Calculated properties

1. wurtzite gallium nitride (space group P6_3mc, #186), Ga-site Ca paired with Ga-site Ca, charge -1, spin 1/2, about Cs symmetry, nucleus: N with 4 Ga at 1.93 to 1.96 Å, 2.94 Å from the atom with the most spin, mean of 2 alike: HSE06 isotropic part of the nitrogen-14 hyperfine tensor 3.81 MHz, axial part b of the ¹⁴N hyperfine interaction (A∥ = a_iso + 2b) 2.30 MHz, ¹⁴N NQCC 0.27 MHz, quadrupole asymmetry parameter 0.36, net spin within the atom's Voronoi cell 0.039 electrons, site-projected net spin of s character (PAW sphere) 0.002 electrons
2. Si2N2O (space group Cmc21), Ni on Si's site, charge +1, spin 5/2, about C1 symmetry, nucleus: N with 2 Si at 1.75 Å and 1 Ni at 1.89 Å, 1.89 Å from the atom with the most spin, mean of 2 alike: PBEsol on HSE06 geometries isotropic part of the nitrogen-14 hyperfine tensor 9.89 MHz, axial part b of the ¹⁴N hyperfine interaction (A∥ = a_iso + 2b) 3.36 MHz, ¹⁴N NQCC 1.18 MHz, net spin within the atom's Voronoi cell 0.645 electrons
3. wurtzite aluminum nitride (space group P6_3mc, #186), Al-site Zr paired with Al-site Mg, charge -1, spin 1/2, about Cs symmetry, nucleus: N with 3 Al at 1.84 to 1.88 Å and 1 Zr at 2.13 Å, 2.13 Å from the atom with the most spin, mean of 2 alike: r2SCAN on HSE06 geometries (remark: in a test radical the isotropic part was over 25% off the all-electron value) isotropic part of the nitrogen-14 hyperfine tensor 0.82 MHz, axial part b of the ¹⁴N hyperfine interaction (A∥ = a_iso + 2b) 1.67 MHz
4. beta-silicon nitride, Si-site Pd, charge -1, spin 3/2, about Cs symmetry, nucleus: N with 2 Si at 1.68 Å and 1 Pd at 1.95 Å, 1.95 Å from the atom with the most spin: DD-PBE0 on HSE06 geometries (remark: the ground state is unsure) isotropic part of the nitrogen-14 hyperfine tensor 13.2 MHz, axial part b of the ¹⁴N hyperfine interaction (A∥ = a_iso + 2b) -3.12 MHz, ¹⁴N NQCC -1.46 MHz, net spin within the atom's Voronoi cell 0.367 electrons
5. boron nitride (space group F-43m, #216), H interstitial paired with B-site Mg, charge -1, spin 1/2, about C3v symmetry, nucleus: N with 4 B at 1.54 to 1.61 Å, 1.83 Å from the atom with the most spin, mean of 3 alike: HSE06 (remark: this charge is never the stable one) isotropic part of the nitrogen-14 hyperfine tensor 23.9 MHz, axial part b of the ¹⁴N hyperfine interaction (A∥ = a_iso + 2b) 3.06 MHz, ¹⁴N NQCC 0.24 MHz, quadrupole asymmetry parameter 0.41, net spin within the atom's Voronoi cell 0.053 electrons, site-projected net spin of s character (PAW sphere) 0.008 electrons
6. monoclinic HfO2 (space group P21/c), Ca on Hf's site next to N on O's site, charge 0, spin 1/2, on the O site with 3 Hf at a mean 2.08 Å, about C1 symmetry, nucleus: N with 1 O at 1.37 Å, 2 Hf at 2.28 to 2.40 Å and 1 Ca at 2.43 Å, part of the defect and with the most spin: DD-PBE0 on HSE06 geometries isotropic part of the nitrogen-14 hyperfine tensor 26.2 MHz, axial part b of the ¹⁴N hyperfine interaction (A∥ = a_iso + 2b) 36.5 MHz, ¹⁴N NQCC -6.53 MHz, net spin within the atom's Voronoi cell 0.711 electrons
7. cubic indium oxide, In-site Zn paired with O-site N, charge -1, spin 1/2, on the In site with 6 O at a mean 2.19 Å, about C1 symmetry, nucleus: N with 3 In at 2.11 to 2.16 Å, part of the defect and with the most spin: PBEsol on HSE06 geometries isotropic part of the nitrogen-14 hyperfine tensor 22.1 MHz, axial part b of the ¹⁴N hyperfine interaction (A∥ = a_iso + 2b) 34.9 MHz, ¹⁴N NQCC 4.24 MHz, net spin within the atom's Voronoi cell 0.804 electrons